First-principles data

Within rev-vdW-DF2, Co(cyclo[CCHCHCHCH]) adsorbed on Co/Si-terminated CoSi(100) precovered with 13.7 Si per nm² (A = 1.17 nm²) (remark: the surface itself rearranges) is found to have a d_min(Co–Si), adsorbate Co to surface Si of 2.22 Å, a d_min(C–Si), adsorbate C to surface Si of 1.89 Å, a longest Co-C bond length in the adsorbate of 2.13 Å and a d_max(C-C) within the adsorbate of 1.45 Å.

Within rev-vdW-DF2, Co(cyclo[CCHCHCHCH])(CO)2 adsorbed on Si-terminated CoSi2(111) precovered with 1.3 Co(Cp) per nm² (1.49 nm² cell) is found to have a d_min(Co–Si), adsorbate Co to surface Si of 2.55 Å, a nearest-neighbour distance from adsorbate Co to surface Co of 2.77 Å, a d_min(C–Si), adsorbate C to surface Si of 1.87 Å, a longest Co-C bond length in the adsorbate of 2.15 Å, a d_max(C-C) within the adsorbate of 1.45 Å and a longest C-O bond length in the adsorbate of 1.20 Å.